{"compound": "Cd2Zn2Se3Te", "space_group": "Pm, monoclinic", "system": "neutral Li_i center, 32-atom simulation cell, with respect to the elemental phases", "method": "r²SCAN", "defect formation energy [eV]": 0.13}
{"compound": "Ta3Mo3C4", "space_group": "P4mm", "system": "(110) surface, 4.4 Å film", "method": "r²SCAN", "work function [eV]": 3.56}